Computed values

Q: What does r2SCAN give for HfB2 in P6/mmm (AlB2-type structure, in shear on (0001) along [2-1-10], other stresses relaxed)?
A: The distance between the Hf-B neighbours that the load stretches most (at 17.5% shear strain) is 2.759 Å, the distance between the Hf-B neighbours that the load stretches most (at 21% shear strain) is 2.819 Å, the distance between the Hf-B neighbours that the load stretches most (at 24.5% shear strain) is 2.880 Å, the distance between the Hf-B neighbours that the load stretches most (at 28% shear strain) is 2.943 Å, the distance between the Hf-B neighbours that the load stretches most (at 31.5% shear strain) is 3.008 Å and the distance between the Hf-B neighbours that the load stretches most (at 35% shear strain) is 3.072 Å.